Computed values

compound & case & functional & remark & result \\
\hline
pristine (110) surface of rutile GeO$_{2}$ & ordered monolayer of the carboxylic acid C19H38O2 (R-COOH → RCOO* + H*, R = octadecyl, H* on a surface anion) & optB88-vdW on rev-vdW-DF2 geometries & this kind of calculation missed its lab check; sensitive to the slab's thickness & packing density with the lowest energy per molecule (out of 2.8, 3.74 and 4.2) 3.74 molecules/nm² \\
clean monoclinic ZrO$_{2}$(001) & ordered monolayer of the thiol C18H38S (R-SH → RS* + H*, R = octadecyl, H* on a surface anion) & r2SCAN+rVV10 on rev-vdW-DF2 geometries & this kind of calculation missed its lab check; at one density or more, includes a rearrangement of the surface & packing density with the lowest energy per molecule (out of 2.48 and 3.73) 3.73 molecules/nm² \\
clean GaN(10$\bar{1}$0) & ordered monolayer of the amine C12H27N (R-NH2 → RNH2*, R = dodecyl) & rev-vdW-DF2 & this kind of calculation missed its lab check; at one density or more, protons moved, so the layer isn't quite the equation's product & packing density with the lowest energy per molecule (out of 2.43, 3.04 and 4.06) 3.04 molecules/nm² \\
hydroxylated rutile SnO2(110), with 4.7 terminal OH and 4.7 bridging OH per nm² & ordered monolayer of the aminosilane C10H17NSi (O-H* + R-SiMe2(NMe2) → O-SiMe2R* + HNMe2, R = phenyl) & r2SCAN+rVV10 on rev-vdW-DF2 geometries & this kind of calculation missed its lab check; sensitive to the slab's thickness & packing density with the lowest energy per molecule (out of 2.33 and 3.11) 2.33 molecules/nm² \\
bare tetragonal SrTiO3(001), SrO-ended & ordered monolayer of the carboxylic acid C13H26O2 (R-COOH → RCOO* + H*, R = dodecyl, H* on a surface anion) & BEEF-vdW on rev-vdW-DF2 geometries & this kind of calculation missed its lab check; at one density or more, includes a rearrangement of the surface & packing density with the lowest energy per molecule (out of 3.3 and 4.95) 3.30 molecules/nm² \\
pristine Ta(110) & ordered monolayer of the alkyne C12H5F17 (R-C≡CH → RCC* + ½ H2, R = 1H,1H,2H,2H-perfluorodecyl) & BEEF-vdW on rev-vdW-DF2 geometries & this kind of calculation missed its lab check & packing density with the lowest energy per molecule (out of 2.61, 3.26 and 3.72) 3.26 molecules/nm² \\
pristine Pt(111) & ordered monolayer of the carboxylic acid C12H25NO2 (R-COOH → RCOO* + ½ H2, R = 11-aminoundecyl) & optB88-vdW on rev-vdW-DF2 geometries & this kind of calculation missed its lab check & packing density with the lowest energy per molecule (out of 3.75, 4.28 and 5) 5.00 molecules/nm² \\